Calculated properties

| formula | space group | method | calculated VBM–CBM gap [eV] |
|---|---|---|---|
| CsNaCdS₂ | P3m1, trigonal | HSE06 | 2.05 |